Simulation summary

We ran transition-state theory on r2SCAN+rVV10 (no better than guessing on published processes) on the initial uptake of (1,3-cyclohexadiene)(p-cymene)ruthenium with no inhibitor on clean Mo(110) surface versus an a-SiO2 surface with 4.1 OH groups per nm² (precursor pressure at the surface 10 Pa) (remark: this method missed its lab check on sticking probabilities; first steps on ideal surfaces, not a film's selectivity; one patch of a glass that a learned potential made; the limits are for a further step that takes 1 s or no time; the slab has a lower form; this approach missed its lab check on selectivity; uptake on Mo(110) may be too high; uptake on SiO2 may be too low) and found that its minimum log10 ratio of the uptake rate on Mo(110) to that on SiO2 at 150 °C is 1.3, its minimum log10 ratio of the uptake rate on Mo(110) to that on SiO2 at 250 °C is 2.3, its minimum log10 ratio of the uptake rate on Mo(110) to that on SiO2 at 350 °C is 3.1, its log10(uptake rate on Mo(110) / uptake rate on SiO2) at 150 °C, upper limit is 7.1, its log10(uptake rate on Mo(110) / uptake rate on SiO2) at 250 °C, upper limit is 9.6 and its log10(uptake rate on Mo(110) / uptake rate on SiO2) at 350 °C, upper limit is 11.3.